DFT results

Q: What does r2SCAN+rVV10 give for an isolated W adatom on Ta(110) whose top layer contains Bi at a fraction of 1/4 (remark: a lower site may have been missed; probably depends on the cell's size; the added element's arrangement is assumed)?
A: The shortest adatom–Ta bond length at the saddle point of the hop with the lowest activation energy is 2.53 Å, the adatom z coordinate at the saddle point of the easiest hop, with the clean surface's topmost atom at z = 0 is 1.21 Å, the q$_{Bader}$ at the saddle point of the easiest hop is -0.48 e and the absolute Hirshfeld spin moment of the adatom at the saddle point of the easiest hop is 0.00 Bohr magnetons.